{"formula": "MgAgAs-type TiPtGe", "case": "lutetium replacing platinum (Lu_Pt), 1 in 8", "xc": "TM", "total spin moment per cell [μB]": 3, "maximum atom-resolved spin moment [μB]": 1.080}